Relaxed structures from a DFT study of an As dangling bond (backed by two Ga and one As) near the interface of Al2O3 on As-terminated GaAs(001)

They can include metastable forms and reference structures, such as a clean host or a free molecule. Learned potentials proposed many of the starting structures, and made any amorphous part.

A periodic cell (Al56As56Ga48H4O78S, charge -4), relaxed in r2SCAN:
243
Lattice="11.3358 0 0 0 11.3358 0 -0.0883 -0.3394 31.3893" pbc="T T T"
As 1.7 6.853 0.08
As 3.891 3.426 0.245
As 10.142 3.936 0.233
As 0.909 0.292 0.312
H 11.269 4.965 0.268
As 7.627 7.408 0.259
As 6.713 0.315 0.637
As 10.352 9.938 0.582
As 4.857 10.05 0.763
Ga 2.835 5.224 1.503
Ga 5.599 2.393 1.649
Ga 8.61 5.393 1.578
Ga 0.262 7.988 1.643
Ga 0.014 2.343 1.686
Ga 5.925 8.145 1.879
Ga 2.823 10.946 1.875
Ga 8.546 10.885 2.081
As 7.151 3.868 2.993
As 4.338 6.628 3.044
As 1.474 3.812 3.102
As 10.034 6.704 3.132
As 4.24 1.077 3.278
As 9.99 1.069 3.293
As 1.514 9.422 3.252
As 7.216 9.439 3.489
Ga 0.061 5.213 4.538
Ga 5.747 5.249 4.499
Ga 2.851 2.495 4.649
Ga 8.537 2.538 4.586
Ga 2.985 8.014 4.59
Ga 0.103 10.908 4.635
Ga 8.667 7.996 4.738
Ga 5.695 10.959 4.671
As 7.155 1.061 6.03
As 4.334 3.885 6.026
As 1.51 6.623 5.998
As 1.486 1.012 6.073
As 9.983 3.869 6.053
As 7.154 6.596 6.058
As 4.323 9.477 6.065
As 10.036 9.508 6.089
Ga 0.049 2.416 7.48
Ga 5.727 2.45 7.456
Ga 8.567 5.234 7.509
Ga 2.913 5.26 7.481
Ga 0.128 8.064 7.452
Ga 5.761 8.069 7.475
Ga 2.91 10.911 7.479
Ga 8.574 10.946 7.463
As 4.335 1.01 8.88
As 9.976 1.006 8.922
As 1.485 3.831 8.9
As 7.143 3.822 8.915
As 4.327 6.676 8.918
As 10.01 6.679 8.874
As 1.507 9.481 8.896
As 7.171 9.51 8.894
Ga 2.906 2.4 10.328
Ga 5.743 5.247 10.345
Ga 0.058 5.259 10.325
Ga 8.609 8.09 10.323
Ga 0.08 10.889 10.317
Ga 5.757 10.947 10.329
Ga 8.541 2.415 10.361
Ga 2.913 8.094 10.358
As 1.491 0.964 11.729
As 4.333 3.812 11.748
As 9.941 3.875 11.742
As 7.19 6.666 11.737
As 4.322 9.553 11.739
As 7.163 0.994 11.805
As 1.482 6.655 11.757
As 10.016 9.488 11.764
Ga 0.012 2.391 13.081
Ga 5.788 8.142 13.103
Ga 5.717 2.409 13.248
Ga 2.895 5.212 13.173
Ga 0.079 8.061 13.226
Ga 2.918 10.939 13.247
Ga 8.635 10.919 13.227
Ga 8.541 5.259 13.277
As 1.458 3.713 14.489
As 4.368 6.711 14.461
As 10.059 1.021 14.602
As 1.494 9.483 14.633
As 7.174 9.496 14.575
As 4.267 1.071 14.699
As 7.112 3.82 14.713
As 9.995 6.67 14.698
Ga -0.008 4.991 15.957
Ga 5.573 5.274 16.04
Ga 3.049 8.125 15.98
Ga 5.739 10.921 16.006
Ga 8.63 2.385 16.121
Ga 8.584 8.151 16.137
Ga 0.257 11.017 16.13
Ga 2.734 2.423 16.227
As 2.02 6.047 17.028
As 9.627 10.081 17.144
As 4.722 9.189 17.352
As 7.097 0.981 17.549
As 10.21 3.554 17.544
As 3.791 4.336 17.48
As 7.133 6.603 17.521
As 1.768 0.741 17.665
H 5.99 2.065 17.67
H 1.584 6.335 18.445
Al 8.768 5.182 18.565
Al 10.011 9.877 19.433
Al 4.174 10.285 19.408
Al 6.309 7.524 19.643
O 9.753 6.117 19.69
O 5.23 0.35 20.038
O 10.883 8.364 19.975
O 8.192 4.35 20.125
O 8.367 10.185 20.103
O 2.526 10.322 20.145
Al 7.198 0.166 20.236
Al 1.408 0.659 20.334
O 2.678 2.09 20.342
O 2.196 7.528 20.327
O 5.068 8.857 20.295
O 5.422 3.291 20.448
O 5.065 6.333 20.419
Al 1.164 9.121 20.431
O 0.002 10.696 20.459
O 8.207 1.627 20.561
Al 4.378 1.817 20.588
O 0.198 2.039 20.689
O 0.335 4.7 20.74
O 7.712 7.781 20.704
Al 7.218 3.102 20.761
Al 3.91 7.636 20.795
O 2.794 4.741 20.873
Al 9.549 7.446 20.885
Al 1.488 3.321 21.047
Al 9.866 4.783 20.951
Al 1.521 5.976 20.951
Al 4.538 4.779 21.084
Al 9.924 1.683 21.313
Al 7.808 9.282 21.777
O 9.633 3.29 22.086
O 9.536 8.933 22.106
O 7.099 10.952 22.068
O 9.721 6.107 22.165
O 1.016 9.095 22.216
O 1.725 0.704 22.309
O 4.392 1.719 22.383
Al 10.863 10.138 22.394
O 10.062 0.412 22.515
O 6.961 3.017 22.529
O 3.737 7.723 22.534
O 1.374 6.429 22.681
O 4.751 4.596 22.848
O 1.454 3.51 23.007
O 3.887 10.226 23.003
Al 3.342 0.463 23.124
Al 2.065 8.036 23.122
O 6.637 8.568 23.077
Al 5.346 2.918 23.232
Al 4.912 8.918 23.218
Al 8.489 3.074 23.416
Al 1.229 1.835 23.622
Al 7.305 0.15 23.775
Al 1.379 5.12 23.888
Al 9.553 5.986 23.891
O 8.415 1.532 24.184
O 11.026 10.253 24.221
O 8.51 4.556 24.315
O 8.683 7.437 24.363
Al 9.873 0.403 24.483
O 5.779 0.478 24.487
O 8.539 10.411 24.516
O 2.603 1.173 24.578
O 11.086 1.836 24.556
Al 4.634 5.039 24.719
O 11.095 5.475 24.701
Al 6.746 7.713 24.717
O 2.856 5.546 24.797
O 2.023 8.586 24.805
O 5.26 3.302 24.901
O 4.98 8.327 24.896
O 6.259 5.986 24.991
Al 9.099 8.911 25.27
Al 0.657 9.572 25.495
Al 7.565 5.006 25.766
Al 3.554 8.812 25.833
Al 5.338 0.186 26.14
O 7.514 8.611 26.161
Al 2.541 0.672 26.328
Al 11.005 2.074 26.337
O 10.615 8.67 26.309
O 3.933 10.465 26.253
O 10.042 0.558 26.456
Al 10.778 5.291 26.536
O 8.937 5.855 26.502
O 1.415 10.68 26.507
O 4.304 4.773 26.596
Al 5.132 3.202 26.706
O 4.205 1.532 26.792
O 1.368 2.089 26.761
Al 2.878 5.787 26.752
O 10.313 3.593 26.946
O 6.874 3.882 26.904
O 1.171 5.457 26.964
O 3.305 7.544 27.011
O 6.721 0.108 27.138
Al 7.469 8.541 27.879
Al 10.937 8.317 28.142
Al 10.184 0.131 28.192
O 10.573 6.298 28.245
Al 8.809 6.169 28.273
O 7.152 6.867 28.313
Al 1.355 2.44 28.542
O 5.317 2.869 28.512
O 2.3 0.772 28.747
Al 4.019 1.54 28.716
O 10.849 1.73 28.696
O 2.973 3.072 28.737
Al 6.879 3.874 28.727
O 1.171 7.65 28.653
O 9.137 8.391 28.654
O -0.042 10.104 28.654
O 2.949 5.744 28.804
Al 2.989 7.687 28.837
Al 6.869 0.06 28.855
Al 10.154 3.466 28.895
O 8.609 4.53 28.927
Al 1.011 5.76 28.872
O 0.512 4.004 29.095
O 8.733 11.005 29.078
O 5.013 0.092 29.225
O 2.953 9.492 29.246
O 6.776 9.515 29.196
Al 1.583 10.592 29.291
Al 4.042 4.295 29.436
O 4.737 7.846 29.409
O 5.687 5.059 29.454
Al 6.059 6.727 29.749
Al 4.706 9.68 29.737
S 7.379 2.061 29.961
Al 8.6 9.502 30.106
H 8.667 1.942 30.331

A periodic cell (Al56As56Ga48H4O78S, charge -4), relaxed in r2SCAN:
243
Lattice="11.3358 0 0 0 11.3358 0 -0.0883 -0.3394 31.3893" pbc="T T T"
As 1.69 6.866 0.084
As 3.872 3.437 0.237
As 10.143 3.94 0.234
As 0.896 0.292 0.32
H 11.268 4.97 0.285
As 7.621 7.416 0.268
As 6.708 0.314 0.635
As 10.332 9.948 0.577
As 4.848 10.055 0.743
Ga 2.815 5.23 1.506
Ga 5.583 2.395 1.638
Ga 8.595 5.392 1.572
Ga 0.239 7.989 1.639
Ga 0.001 2.343 1.691
Ga 5.906 8.148 1.872
Ga 2.812 10.941 1.87
Ga 8.53 10.885 2.087
As 7.133 3.867 2.987
As 4.32 6.631 3.041
As 1.458 3.813 3.103
As 10.014 6.704 3.13
As 1.495 9.422 3.248
As 4.225 1.077 3.27
As 9.974 1.07 3.295
As 7.195 9.438 3.487
Ga 0.041 5.213 4.537
Ga 5.728 5.248 4.495
Ga 2.835 2.492 4.646
Ga 8.516 2.537 4.583
Ga 2.962 8.013 4.587
Ga 0.086 10.907 4.633
Ga 8.645 7.993 4.735
Ga 5.675 10.959 4.668
As 7.133 1.061 6.028
As 4.314 3.884 6.022
As 9.961 3.868 6.05
As 1.488 6.622 5.996
As 1.467 1.012 6.07
As 7.133 6.594 6.056
As 4.3 9.477 6.06
As 10.015 9.506 6.085
Ga 0.104 8.062 7.45
Ga 0.026 2.414 7.476
Ga 5.705 2.449 7.453
Ga 8.544 5.231 7.507
Ga 2.89 5.257 7.477
Ga 5.737 8.068 7.471
Ga 2.887 10.909 7.477
Ga 8.551 10.943 7.459
As 4.311 1.009 8.877
As 9.952 1.004 8.918
As 1.46 3.829 8.896
As 7.118 3.821 8.913
As 4.302 6.675 8.914
As 9.985 6.677 8.872
As 1.482 9.479 8.893
As 7.146 9.508 8.89
Ga 2.879 2.398 10.324
Ga 5.716 5.246 10.341
Ga 0.032 5.256 10.322
Ga 8.581 8.087 10.319
Ga 0.054 10.886 10.313
Ga 5.731 10.944 10.326
Ga 8.515 2.412 10.357
Ga 2.886 8.092 10.357
As 1.463 0.963 11.723
As 4.305 3.811 11.743
As 9.912 3.873 11.739
As 7.161 6.663 11.734
As 4.295 9.551 11.737
As 7.135 0.991 11.802
As 1.454 6.651 11.755
As 9.987 9.485 11.758
Ga -0.017 2.388 13.076
Ga 5.759 8.137 13.102
Ga 5.688 2.409 13.243
Ga 2.867 5.209 13.172
Ga 0.046 8.057 13.221
Ga 2.89 10.938 13.242
Ga 8.604 10.912 13.222
Ga 8.509 5.255 13.275
As 1.422 3.713 14.486
As 4.337 6.709 14.461
As 10.023 1.02 14.593
As 1.459 9.483 14.621
As 7.143 9.492 14.573
As 4.235 1.075 14.693
As 7.079 3.819 14.714
As 9.96 6.666 14.697
Ga -0.044 4.99 15.957
Ga 5.534 5.269 16.046
Ga 3.011 8.129 15.973
Ga 5.702 10.921 15.998
Ga 8.6 2.38 16.117
Ga 8.547 8.144 16.14
Ga 0.215 11.012 16.111
Ga 2.7 2.425 16.222
As 1.984 6.048 17.02
As 9.603 10.066 17.145
As 4.699 9.179 17.326
As 7.077 0.966 17.542
As 10.176 3.546 17.544
As 3.751 4.334 17.484
As 7.097 6.595 17.538
As 1.741 0.72 17.64
H 5.976 2.05 17.683
H 1.541 6.34 18.435
Al 8.735 5.167 18.581
Al 10.014 9.854 19.427
Al 4.19 10.239 19.409
O 9.742 6.104 19.687
Al 6.33 7.454 19.702
O 5.235 0.313 20.032
O 10.897 8.343 19.97
O 8.37 10.167 20.103
O 2.538 10.303 20.136
Al 7.205 0.156 20.209
O 8.174 4.344 20.157
Al 1.395 0.65 20.276
O 2.677 2.064 20.319
O 2.21 7.501 20.321
O 5.075 8.794 20.285
O 5.433 3.253 20.436
Al 1.178 9.102 20.423
O 0.006 10.679 20.442
O 8.218 1.615 20.544
O 5.094 6.27 20.494
Al 4.383 1.792 20.574
O 0.196 2.031 20.663
O 0.345 4.687 20.712
O 7.737 7.762 20.729
Al 7.211 3.077 20.789
Al 3.921 7.574 20.797
O 2.814 4.718 20.893
Al 9.873 4.773 20.946
Al 1.536 5.95 20.943
Al 9.568 7.433 20.89
Al 1.497 3.306 21.022
Al 4.56 4.704 21.17
Al 9.928 1.676 21.298
Al 7.83 9.283 21.779
O 9.644 3.284 22.077
O 9.56 8.936 22.104
O 7.116 10.957 22.068
O 9.75 6.098 22.165
O 1.033 9.09 22.209
O 1.681 0.67 22.285
O 4.354 1.678 22.354
Al 10.886 10.144 22.383
O 10.073 0.412 22.51
O 3.734 7.718 22.532
O 6.965 2.921 22.558
O 1.375 6.413 22.67
O 4.777 4.455 22.903
O 1.448 3.503 22.981
O 3.97 10.244 23.028
Al 3.291 0.428 23.057
Al 2.061 8.013 23.118
O 6.656 8.562 23.07
Al 4.929 8.885 23.204
Al 5.405 2.643 23.396
Al 8.507 3.082 23.412
Al 1.227 1.836 23.589
Al 7.356 0.214 23.738
Al 1.391 5.104 23.876
Al 9.571 5.99 23.891
O 8.48 1.554 24.205
O 11.031 10.248 24.223
O 8.521 4.564 24.307
O 5.837 0.797 24.398
O 8.713 7.45 24.358
Al 9.904 0.41 24.488
O 2.615 1.182 24.528
O 8.531 10.436 24.514
O 11.115 1.839 24.555
Al 4.659 5.002 24.689
O 11.113 5.472 24.698
Al 6.767 7.711 24.715
O 2.869 5.535 24.781
O 2.039 8.596 24.787
O 5 8.323 24.888
O 5.306 3.313 24.979
O 6.281 5.988 24.976
Al 9.12 8.931 25.258
Al 0.68 9.578 25.497
Al 7.575 5.01 25.764
Al 3.578 8.86 25.804
Al 5.353 0.323 26.051
O 4.002 10.534 26.119
O 7.536 8.621 26.153
Al 2.567 0.697 26.272
Al 11.029 2.089 26.333
O 10.633 8.69 26.311
O 10.083 0.561 26.446
Al 10.8 5.306 26.532
O 8.955 5.858 26.495
O 1.489 10.671 26.492
O 4.321 4.826 26.604
Al 2.894 5.83 26.722
O 4.193 1.578 26.784
O 1.391 2.084 26.757
Al 5.141 3.262 26.756
O 10.342 3.608 26.944
O 6.892 3.927 26.944
O 6.731 0.207 27.048
O 1.19 5.493 26.962
O 3.311 7.595 26.992
Al 7.497 8.538 27.87
Al 10.948 8.341 28.146
Al 10.21 0.153 28.183
O 10.585 6.322 28.243
Al 8.826 6.159 28.265
O 7.181 6.873 28.322
Al 1.379 2.462 28.539
O 5.339 2.874 28.531
O -0.016 10.134 28.648
Al 4.024 1.568 28.717
O 10.869 1.75 28.688
O 2.993 3.118 28.702
O 1.183 7.68 28.657
O 9.153 8.434 28.655
Al 6.876 0.1 28.766
O 2.308 0.816 28.807
Al 6.897 3.888 28.757
O 2.962 5.789 28.81
Al 3.004 7.722 28.817
Al 10.178 3.479 28.902
O 8.634 4.535 28.942
Al 1.029 5.789 28.871
O 8.736 -0.292 29.028
O 0.534 4.026 29.092
O 6.782 9.558 29.137
O 5.034 0.114 29.178
O 2.975 9.527 29.227
Al 1.599 10.62 29.313
Al 4.034 4.337 29.448
O 4.758 7.873 29.388
O 5.692 5.075 29.465
Al 6.068 6.745 29.749
Al 4.734 9.708 29.71
S 7.39 2.057 29.963
Al 8.596 9.563 30.082
H 8.68 1.933 30.322

A periodic cell (Al56As56Ga48H4O78S, charge -3, net moment 1 μB), relaxed in r2SCAN:
243
Lattice="11.3358 0 0 0 11.3358 0 -0.0883 -0.3394 31.3893" pbc="T T T"
As 1.638 6.971 0.078
As 3.624 3.525 0.25
As 0.811 0.523 0.257
As 10.181 4.175 0.306
As 7.467 7.388 0.255
As 6.728 0.384 0.404
H 11.298 5.195 0.485
As 10.281 10.088 0.531
As 4.762 10.186 0.601
Ga 5.449 2.662 1.63
Ga 2.722 5.411 1.575
Ga 8.575 5.561 1.601
Ga 0.19 8.167 1.602
Ga 11.303 2.446 1.69
Ga 5.794 8.293 1.812
Ga 2.717 11.133 1.765
Ga 8.516 10.987 2.04
As 7.087 4.025 2.966
As 4.26 6.783 3.05
As 1.384 3.947 3.124
As 9.987 6.873 3.134
As 4.194 1.196 3.194
As 1.462 9.588 3.198
As 9.875 1.227 3.279
As 7.115 9.581 3.417
Ga 5.676 5.401 4.489
Ga 11.317 5.362 4.541
Ga 2.808 2.632 4.607
Ga 8.431 2.658 4.582
Ga 2.886 8.17 4.566
Ga 0.018 11.054 4.578
Ga 5.628 11.092 4.631
Ga 8.588 8.163 4.693
As 1.42 1.146 6.018
As 7.06 1.188 6.022
As 4.27 4.017 6.003
As 9.889 4.005 6.029
As 7.091 6.749 6.027
As 1.431 6.767 5.987
As 4.239 9.625 6.03
As 9.963 9.654 6.056
Ga 11.311 2.547 7.429
Ga 5.642 2.579 7.444
Ga 2.836 5.391 7.45
Ga 0.038 8.199 7.428
Ga 5.678 8.211 7.432
Ga 2.819 11.046 7.448
Ga 8.499 11.075 7.434
Ga 8.486 5.371 7.484
As 4.244 1.138 8.86
As 9.909 1.135 8.885
As 1.405 3.955 8.865
As 7.065 3.953 8.893
As 4.253 6.812 8.879
As 9.93 6.806 8.857
As 1.422 9.61 8.873
As 7.091 9.636 8.861
Ga 2.817 2.529 10.301
Ga 8.471 2.535 10.321
Ga -0.02 5.374 10.293
Ga 5.662 5.387 10.305
Ga 2.833 8.214 10.323
Ga 8.514 8.208 10.289
Ga -0.01 11.009 10.29
Ga 5.671 11.065 10.29
As 1.413 1.074 11.702
As 4.242 3.967 11.707
As 9.863 3.987 11.718
As 1.401 6.772 11.726
As 7.109 6.781 11.723
As 9.905 9.608 11.733
As 4.252 9.66 11.712
As 7.077 1.115 11.761
Ga 11.264 2.488 13.043
Ga 5.704 8.248 13.088
Ga 5.648 2.57 13.165
Ga 2.811 5.345 13.16
Ga -0.028 8.169 13.165
Ga 2.847 11.044 13.206
Ga 8.506 11.017 13.198
Ga 8.464 5.365 13.252
As 9.944 1.115 14.549
As 1.372 3.815 14.452
As 4.313 6.817 14.482
As 4.254 1.193 14.601
As 1.419 9.546 14.562
As 7.087 9.566 14.6
As 7.043 3.919 14.693
As 9.925 6.763 14.673
Ga 11.241 5.08 15.936
Ga 5.5 5.342 16.046
Ga 2.938 8.191 15.976
Ga 0.113 11.067 15.99
Ga 5.697 11.064 15.976
Ga 2.726 2.526 16.095
Ga 8.538 2.461 16.101
Ga 8.544 8.235 16.143
As 1.938 6.111 17.023
As 3.872 10.062 17.198
As 9.597 10.128 17.183
As 10.103 3.646 17.525
As 3.711 4.389 17.462
As 7.045 6.721 17.544
As 1.49 0.968 17.551
As 7.06 1.041 17.565
H 5.953 2.118 17.726
H 1.492 6.392 18.437
Al 8.666 5.221 18.659
Al 10.033 9.826 19.459
Al 4.243 10.252 19.526
O 9.719 6.094 19.769
Al 6.357 7.426 19.763
O 10.894 8.315 20.015
O 5.289 0.317 20.116
O 8.398 10.138 20.143
O 8.141 4.337 20.221
O 5.071 8.763 20.175
O 2.558 10.316 20.197
Al 7.246 0.131 20.296
O 2.202 7.475 20.322
Al 1.424 0.597 20.401
O 2.693 2 20.352
O 5.072 6.278 20.418
O 5.429 3.268 20.505
Al 1.184 9.072 20.461
O 0.044 10.644 20.458
O 8.217 1.609 20.609
Al 4.409 1.804 20.642
O 0.209 1.985 20.681
O 0.321 4.643 20.759
Al 3.913 7.567 20.785
O 7.74 7.742 20.81
Al 7.193 3.068 20.89
O 2.798 4.677 20.886
Al 1.521 5.915 20.946
Al 9.848 4.753 21.017
Al 9.586 7.41 20.988
Al 1.499 3.267 21.054
Al 4.558 4.75 21.197
Al 9.942 1.655 21.349
Al 7.867 9.235 21.875
O 9.624 3.253 22.137
O 7.179 10.911 22.122
O 9.601 8.904 22.183
O 1.063 9.049 22.241
O 1.694 0.602 22.32
O 9.706 6.052 22.259
O 4.361 1.646 22.412
O 10.112 0.39 22.546
O 3.728 7.732 22.52
Al 10.936 10.127 22.456
O 6.931 2.828 22.664
O 1.308 6.378 22.666
O 4.807 4.876 22.871
Al 3.319 0.314 23.011
O 1.459 3.402 22.997
O 4.184 10.236 22.959
Al 2.06 7.94 23.163
O 6.709 8.518 23.183
Al 4.971 8.794 23.274
Al 8.502 3.02 23.486
Al 5.492 2.291 23.587
Al 1.296 1.75 23.685
Al 7.522 0.13 23.769
Al 1.307 5.024 23.848
Al 9.515 5.87 23.996
O 8.577 1.494 24.272
O 11.223 10.33 24.251
O 5.989 0.74 24.43
O 8.42 4.474 24.396
O 2.721 1.006 24.523
O 8.735 7.355 24.512
O 8.663 10.342 24.523
Al 10.005 0.37 24.616
Al 4.615 5.082 24.606
O 11.047 5.215 24.714
O 2.734 5.605 24.72
O -0.06 1.702 24.763
O 2.114 8.68 24.786
O 4.983 3.296 24.883
Al 6.807 7.652 24.86
O 5.003 8.226 24.952
O 6.304 5.948 25.078
Al 9.132 8.856 25.374
Al 0.765 9.616 25.556
Al 7.481 4.9 25.904
Al 3.617 8.813 25.868
Al 5.59 0.222 26.099
O 4.146 10.496 26.109
Al 2.866 0.64 26.258
O 7.576 8.617 26.278
O 10.729 8.673 26.281
O 10.143 0.307 26.499
O 4.238 4.972 26.478
Al -0.007 1.716 26.615
Al 10.763 4.857 26.566
O 9.02 5.517 26.593
Al 2.739 5.836 26.59
O 1.794 2.087 26.692
Al 4.787 3.327 26.692
O 1.665 10.631 26.688
O 4.502 1.491 26.782
O 7.017 0.211 26.995
O 6.578 3.782 26.974
O 1.114 5.276 26.953
O 3.121 7.56 26.983
O 10.474 3.195 27.159
Al 7.729 8.488 28.046
Al 10.958 8.303 28.11
O 7.162 6.706 28.192
Al 10.124 -0.114 28.252
Al 8.828 5.976 28.348
O 0.356 0.994 28.37
O 3.775 3.117 28.4
Al 1.77 2.279 28.5
O 9.346 7.743 28.461
O 10.544 5.389 28.586
O 0.985 7.365 28.582
Al 1.597 10.756 28.614
Al 6.983 0.333 28.727
Al 4.487 1.384 28.726
O -0.048 9.917 28.67
O 2.787 0.815 28.827
Al 6.774 3.732 28.768
O 2.839 5.675 28.818
Al 2.786 7.63 28.823
O 8.489 10.255 28.782
O 5.241 -0.257 28.949
Al 1.007 5.495 28.877
O 6.176 2.058 29.018
O 8.397 4.323 29.01
O 2.847 9.471 29.026
Al 10.238 3.641 29.076
O 0.864 3.626 29.203
O 5.615 4.951 29.433
O 4.505 7.654 29.389
O 6.621 8.872 29.426
S 9.079 1.552 29.489
Al 3.917 4.462 29.587
Al 6.031 6.753 29.569
Al 4.67 9.477 29.58
Al 7.992 9.516 30.532
H 9.575 0.994 30.617

A periodic cell (Al56As56Ga48H4O78S, charge -3, net moment 1 μB), relaxed in r2SCAN:
243
Lattice="11.3358 0 0 0 11.3358 0 -0.0883 -0.3394 31.3893" pbc="T T T"
As 1.68 6.905 0.038
H 11.259 4.985 0.241
As 7.665 7.543 0.222
As 0.944 0.537 0.288
As 3.841 3.458 0.31
As 10.133 3.957 0.266
As 6.68 0.368 0.575
As 10.448 10.117 0.615
As 4.797 10.135 0.691
Ga 2.814 5.304 1.512
Ga 5.603 2.445 1.644
Ga 8.656 5.47 1.587
Ga 0.282 8.107 1.61
Ga 0.03 2.377 1.742
Ga 5.897 8.276 1.836
Ga 2.786 11.093 1.833
Ga 8.523 10.983 2.046
As 7.14 3.952 2.974
As 4.332 6.721 3.014
As 1.449 3.905 3.118
As 10.053 6.812 3.117
As 1.526 9.524 3.227
As 4.241 1.145 3.273
As 9.939 1.153 3.315
As 7.203 9.527 3.461
Ga 0.046 5.303 4.539
Ga 5.723 5.325 4.471
Ga 2.839 2.57 4.63
Ga 8.501 2.618 4.591
Ga 2.973 8.104 4.563
Ga 0.069 10.976 4.608
Ga 8.643 8.074 4.709
Ga 5.679 11.031 4.661
As 1.459 1.083 6.045
As 7.121 1.138 6.032
As 4.313 3.962 6.011
As 9.956 3.952 6.044
As 1.494 6.714 5.986
As 7.13 6.67 6.033
As 4.3 9.556 6.053
As 10.009 9.577 6.075
Ga 0.021 2.485 7.448
Ga 5.69 2.522 7.445
Ga 0.097 8.135 7.436
Ga 5.732 8.14 7.445
Ga 8.545 11.015 7.441
Ga 2.885 5.333 7.456
Ga 8.533 5.306 7.489
Ga 2.871 10.983 7.457
As 4.291 1.081 8.867
As 9.949 1.075 8.901
As 1.452 3.898 8.876
As 7.109 3.894 8.903
As 9.975 6.746 8.861
As 4.297 6.752 8.894
As 1.469 9.552 8.886
As 7.135 9.577 8.871
Ga 2.862 2.47 10.305
Ga 8.509 2.475 10.33
Ga 0.02 5.315 10.297
Ga 5.705 5.326 10.312
Ga 8.559 8.15 10.292
Ga 2.875 8.156 10.332
Ga 0.032 10.951 10.297
Ga 5.712 11.006 10.295
As 1.451 1.021 11.709
As 4.282 3.909 11.715
As 9.9 3.934 11.727
As 1.434 6.717 11.734
As 7.149 6.726 11.729
As 4.288 9.607 11.722
As 9.942 9.553 11.741
As 7.112 1.059 11.771
Ga -0.035 2.435 13.046
Ga 5.74 8.192 13.089
Ga 5.682 2.512 13.172
Ga 2.845 5.289 13.157
Ga 0.003 8.114 13.17
Ga 2.879 10.991 13.211
Ga 8.541 10.964 13.2
Ga 8.498 5.312 13.258
As 1.408 3.764 14.458
As 4.341 6.763 14.48
As 4.28 1.143 14.611
As 9.976 1.066 14.551
As 1.446 9.494 14.566
As 7.115 9.517 14.602
As 7.072 3.865 14.7
As 9.952 6.715 14.687
Ga 11.275 5.029 15.935
Ga 5.518 5.284 16.04
Ga 2.963 8.133 15.969
Ga 0.142 11.02 15.989
Ga 5.716 11.008 15.976
Ga 8.567 2.409 16.104
Ga 2.752 2.476 16.106
Ga 8.562 8.194 16.147
As 1.964 6.063 17.03
As 3.89 10.004 17.194
As 9.609 10.103 17.175
As 10.132 3.599 17.524
As 3.737 4.345 17.476
As 7.038 6.681 17.543
As 1.51 0.92 17.559
As 7.07 0.995 17.566
H 5.959 2.069 17.721
H 1.52 6.354 18.442
Al 8.693 5.202 18.607
Al 10.053 9.82 19.447
Al 4.245 10.185 19.518
O 9.749 6.081 19.711
Al 6.383 7.354 19.781
O 10.927 8.306 19.987
O 5.282 0.252 20.112
O 8.408 10.118 20.131
O 8.164 4.329 20.169
O 5.074 8.683 20.168
O 2.56 10.287 20.189
Al 7.251 0.112 20.26
O 2.701 1.982 20.346
O 2.232 7.442 20.339
Al 1.443 0.576 20.417
O 5.446 3.188 20.469
Al 1.207 9.05 20.456
O 0.05 10.632 20.479
O 8.254 1.578 20.553
Al 4.407 1.728 20.642
O 5.137 6.194 20.552
O 0.229 1.968 20.686
O 0.361 4.631 20.729
Al 7.234 3.034 20.803
Al 3.942 7.488 20.806
O 7.775 7.717 20.788
O 2.834 4.657 20.917
Al 9.611 7.399 20.932
Al 9.884 4.735 20.956
Al 1.553 5.891 20.972
Al 1.516 3.248 21.057
Al 4.578 4.63 21.214
Al 9.952 1.637 21.322
Al 7.881 9.244 21.827
O 9.652 3.245 22.088
O 9.612 8.898 22.145
O 7.164 10.913 22.097
O 9.783 6.051 22.186
O 1.067 9.031 22.24
O 1.697 0.623 22.347
O 4.341 1.646 22.419
Al 10.936 10.116 22.422
O 10.096 0.371 22.529
O 3.769 7.683 22.535
O 6.992 2.862 22.567
O 1.404 6.357 22.695
O 4.792 4.388 22.938
O 1.462 3.436 23.015
O 4.001 10.208 22.981
Al 3.306 0.378 23.139
Al 2.097 7.951 23.146
O 6.668 8.528 23.082
Al 4.946 8.854 23.234
Al 5.444 2.594 23.423
Al 8.526 3.027 23.441
Al 1.217 1.783 23.661
Al 7.38 0.15 23.777
Al 1.398 5.046 23.911
Al 9.578 5.931 23.912
O 8.488 1.495 24.232
O 11.151 10.29 24.248
O 8.529 4.511 24.336
O 5.842 0.716 24.402
O 8.699 7.388 24.353
Al 9.925 0.364 24.519
O 8.588 10.364 24.516
O 2.57 1.062 24.614
O 11.083 1.823 24.591
Al 4.68 4.937 24.722
O 11.116 5.417 24.715
Al 6.774 7.649 24.723
O 2.885 5.478 24.791
O 2.082 8.562 24.814
O 5.023 8.285 24.902
O 5.408 3.269 25.001
O 6.286 5.938 24.997
Al 9.096 8.846 25.288
Al 0.696 9.492 25.507
Al 7.589 4.974 25.8
Al 3.628 8.785 25.858
Al 5.368 0.279 26.07
O 7.53 8.569 26.159
O 4.012 10.484 26.155
O 10.637 8.609 26.277
Al 2.58 0.708 26.399
Al 10.967 2.053 26.381
O 10.092 0.478 26.472
O 8.959 5.849 26.517
O 4.321 4.731 26.601
Al 10.786 5.246 26.557
O 1.543 10.501 26.635
O 1.344 2.075 26.743
Al 2.898 5.736 26.741
O 4.239 1.57 26.77
Al 5.207 3.214 26.776
O 6.758 0.213 27.048
O 10.275 3.566 26.975
O 6.916 3.905 26.995
O 1.188 5.403 26.959
O 3.37 7.481 26.996
Al 7.43 8.475 27.879
Al 10.927 8.211 28.129
Al 10.145 0.069 28.226
O 10.604 6.274 28.244
Al 8.818 6.186 28.302
O 7.114 6.805 28.301
O 2.366 0.677 28.492
Al 1.338 2.394 28.548
Al 1.691 10.379 28.471
O 5.318 2.882 28.568
O 1.213 7.643 28.573
O -0.069 10.023 28.592
Al 4.048 1.519 28.702
O 10.841 1.678 28.68
O 9.116 8.267 28.664
Al 6.853 -0.009 28.769
O 2.958 2.982 28.825
Al 6.911 3.897 28.807
O 2.958 5.673 28.796
Al 3.033 7.599 28.835
Al 1.032 5.713 28.876
Al 10.129 3.438 28.952
O 8.63 4.566 28.993
O 3.055 9.438 28.988
O 6.546 9.496 28.971
O 8.689 10.825 29.049
O 0.505 3.959 29.088
O 5.024 0.111 29.187
Al 4.05 4.239 29.499
O 4.702 7.751 29.522
O 5.705 5.022 29.571
Al 4.745 9.643 29.642
S 7.492 1.986 29.829
Al 6.069 6.702 29.788
Al 8.746 9.381 30.205
H 8.727 1.882 30.351
